First-principles data

| Crystal | Symmetry | Case | Method | Surface energy [J/m2] |
|---|---|---|---|---|
| Bi₃Te₂S | No. 164 | (0001) face, S termination above Bi | r2SCAN+rVV10 | 0.15 |
| Ba₂MgHfSe₅ | No. 36 | (100) face, Ba₂MgHfSe₅ termination above Ba₂MgHfSe₅ | r2SCAN+rVV10 | 0.69 |
| orthorhombic Fe3B | Pnma | (100) surface, ending in Fe over B | r2SCAN | 2.93 |
| BaSrCaMgSi₂O₈ | No. 156 | (11-20) face, 2 O termination above BaSrCaMgSi₂O₄ | r2SCAN | 1.05 |
| FeB-type zirconium monosilicide | - | (210) face, Si termination above Zr | r2SCAN | 1.57 |
| Na₁₄LiBa₁₄N₆ | No. 225 | (110) face, 2 Ba termination above a half-occupied layer of Na and 2 Ba | r2SCAN | 0.23 |
| Sr(AsF6)F | P-1 | (001) surface, ending in F over F | r2SCAN | 0.19 |
| LaRu₂P₂ | No. 139 | (103) face, Ru termination above P | r2SCAN | 1.37 |
| BaAuSbTe₃ | No. 11 | (001) face, Te termination above Sb, Te and Ba | r2SCAN+rVV10 | 0.41 |
| double perovskite Ba₂CoMoO₆ | - | (110) face, 2 O termination above Ba₂CoMoO₂ | r2SCAN+U | 0.97 |
| A-phase vanadium(IV) oxide | No. 130 | (110) face, 2 O termination above VO | r2SCAN+U | 0.76 |
| RbNaS | No. 129 | (101) face, Rb termination above Na | r2SCAN+rVV10 | 0.41 |
| CaLaZn₃ | No. 63 | (110) face, La termination above Ca | r2SCAN | 0.85 |
| LaY2Ni4Zn2 | C2/m | (001) surface, ending in Y over Ni | r2SCAN | 1.27 |
| Na4UO5 | I4/m | (110) surface, ending in Na over O | r2SCAN | 0.47 |
| YAuAl | No. 62 | (001) face, Al termination above Au | r2SCAN | 1.63 |